Task: estimate the r²SCAN result for trigonal NiMnSe2 [P-3m1].
Answer: bulk modulus B0 81 GPa

Q: What does r²SCAN give for tetragonal ZrNi6Al [P4/mmm]?
A: The bulk modulus B0 is 195 GPa.